Calculated properties

Compound & Space group & Case & Functional & Remark & Formation energy [eV] \\
\hline
SnGaIr$_2$Sr & P4/nmm, no. 129 & neutral point defect V$_\text{Ir}$ (4-fold site), 30 atoms per supercell, pure elements as reference & r2SCAN+SOC & doubtful: it includes the strain energy of another functional's geometry & 0.71 \\
AlRh$_4$La$_2$Ge$_3$ & P$\bar{4}$m2, no. 115 & neutral point defect V$_\text{Rh}$ (site 1 of 3), 30 atoms per supercell, pure elements as reference & PET-OMat-S (machine-learned potential) & - & 1.91 \\
Pt$_5$S$_5$Se$_3$Te$_2$ & P3m1, no. 156 & neutral point defect Pt$_\text{Se}$ (site 2 of 3), 45 atoms per supercell, pure elements as reference & PET-MAD-S 1.6 (machine-learned potential) & doubtful: it includes the strain energy of another functional's geometry & 1.53 \\
V$_5$Se$_2$S$_2$ & C2/m, no. 12 & neutral point defect S$_\text{Se}$, 27 atoms per supercell, pure elements as reference & PET-OMat-S (machine-learned potential) & - & -0.58 \\
Hf2MnPd9 & P4/mmm & neutral Mn-on-Hf antisite, 24-atom cell, from the pure elements & LDA & doubtful: it includes the strain energy of another functional's geometry & 3.97 \\
HgNaCsTe$_2$ & I$\bar{4}$m2, no. 119 & neutral point defect V$_\text{Hg}$, 45 atoms per supercell, pure elements as reference & HSE06 & doubtful: it includes the strain energy of another functional's geometry & 2.36 \\
Cd2HgZn3Te6 & Pm & neutral Te vacancy (site 2 of 6), 24-atom cell, from the pure elements & HSE06 & doubtful: it includes the strain energy of another functional's geometry & 2.83 \\
Tl2ZnI4 & P21 & neutral Zn vacancy, 28-atom cell, from the pure elements & r2SCAN+rVV10+SOC & doubtful: it includes the strain energy of another functional's geometry & 3.16 \\
InTa$_3$ & Pm$\bar{3}$n, no. 223 & neutral point defect In$_\text{Ta}$, 32-atom simulation cell, Ta-rich chemical potentials & rev-vdW-DF2 & doubtful: it includes the strain energy of another functional's geometry & -0.43 \\
Sn3Ge7 & Imm2 & neutral Sn vacancy (site 3 of 3), 30-atom cell, Sn-rich & r2SCAN & - & 2.74 \\
TaAl2 & Pnma & neutral O interstitial, 24-atom cell, Ta-rich & PBEsol & - & -2.23 \\
Nb$_2$Ti$_2$C$_3$ & P$\bar{1}$, no. 2 & neutral point defect Nb$_\text{Ti}$, 28 atoms per supercell, pure elements as reference & SOGGA11 & doubtful: it includes the strain energy of another functional's geometry & 0.22 \\
In$_7$As$_6$Sb & P1, no. 1 & neutral point defect V$_\text{In}$ (site 6 of 7), 28 atoms per supercell, pure elements as reference & AM05 & doubtful: it includes the strain energy of another functional's geometry & 2.68 \\
In$_5$CoY & P4/mmm, no. 123 & neutral point defect V$_\text{Co}$, 28 atoms per supercell, pure elements as reference & HSE06 & doubtful: it includes the strain energy of another functional's geometry & 0.06 \\
NiVP & P$\bar{6}$2m, no. 189 & neutral point defect v$_\text{Ni}$, 27 atoms per supercell, pure elements as reference & PBEsol & - & 1.32 \\
SnTi$_8$ & I4/mmm, no. 139 & neutral point defect C$_\text{i}$, 27-atom simulation cell, Sn-rich chemical potentials & BEEF-vdW & doubtful: it includes the strain energy of another functional's geometry & -1.68 \\
Ga2AlNP2 & Cm & neutral Ga vacancy (site 1 of 4), 36-atom cell, from the pure elements & rev-vdW-DF2 & doubtful: it includes the strain energy of another functional's geometry & 0.95 \\
MnMgO$_2$ & C2/m, no. 12 & neutral point defect Li$_\text{i}$, 32 atoms per supercell, pure elements as reference & r2SCAN+rVV10 & doubtful: it includes the strain energy of another functional's geometry & 3.49 \\
AlIn$_3$PAs$_3$ & Pm, no. 6 & neutral point defect In$_\text{i}$, 32 atoms per supercell, pure elements as reference & PET-OMAD-S (machine-learned potential) & - & 2.45 \\
CuNiSr$_2$ & R3m, no. 160 & neutral point defect V$_\text{Sr}$ (site 2 of 2), 28 atoms per supercell, pure elements as reference & BEEF-vdW & doubtful: it includes the strain energy of another functional's geometry & 1.87 \\
MoCoNi2Si5 & I-4m2 & neutral Ni-on-Co antisite, 45-atom cell, from the pure elements & PBEsol & - & 0.33 \\
ordered W$_{0.5}$Mo$_{0.5}$Al$_5$ & P312, no. 149 & neutral point defect V$_\text{Al}$ (site 1 of 5), 36 atoms per supercell, pure elements as reference & BEEF-vdW & doubtful: it includes the strain energy of another functional's geometry & 1.92 \\
Mo$_4$W$_2$C$_5$Si & P3m1, no. 156 & neutral point defect W$_\text{Mo}$ (site 4 of 4), 48 atoms per supercell, pure elements as reference & HSE06 & doubtful: it includes the strain energy of another functional's geometry & -0.07 \\
Cd$_2$MgTe$_3$ & P3m1, no. 156 & neutral point defect V$_\text{Mg}$ (site 1 of 2), 36 atoms per supercell, pure elements as reference & PET-OMat-S (machine-learned potential) & - & 3.38 \\
Zn$_6$Pt$_5$Rh & P2/m, no. 10 & neutral point defect V$_\text{Zn}$ (next to 6 Pt, 2 Rh and 4 Zn), 24 atoms per supercell, pure elements as reference & PBEsol & - & 2.31 \\
ordered NbS$_{0.5}$Se$_{1.5}$ & P$\bar{6}$m2, no. 187 & neutral point defect N$_\text{i}$, 36 atoms per supercell, pure elements as reference & r2SCAN & doubtful: it includes the strain energy of another functional's geometry & 1.04 \\
NiIr$_3$ & P$\bar{6}$m2, no. 187 & neutral point defect Ni$_\text{Ir}$ (next to 12 Ir), 36-atom simulation cell, Ir-rich chemical potentials & r2SCAN+SOC & doubtful: it includes the strain energy of another functional's geometry & -0.42 \\
MgZr3N & Cmcm & neutral Zr-on-Mg antisite, 30-atom cell, from the pure elements & PBEsol & - & 0.15 \\
YI$_3$ & - & neutral point defect V$_\text{Y}$ in a sheet, 32-atom simulation cell, I-rich chemical potentials & PBEsol & - & 0.51 \\
ordered In$_{0.25}$Al$_{0.75}$P & Pm, no. 6 & neutral point defect In$_\text{P}$ (site 1 of 4), 32 atoms per supercell, pure elements as reference & HSE06 & doubtful: it includes the strain energy of another functional's geometry & 4.10 \\
In$_3$PAsSb & P$\bar{4}$m2, no. 115 & neutral point defect P$_\text{i}$, 24 atoms per supercell, pure elements as reference & MS-B86bl & doubtful: it includes the strain energy of another functional's geometry & 2.23 \\
Ga2Al2N3As & Cm & neutral Al-on-Ga antisite (site 4 of 4), 32-atom cell, from the pure elements & HSE06 & doubtful: it includes the strain energy of another functional's geometry & -1.17 \\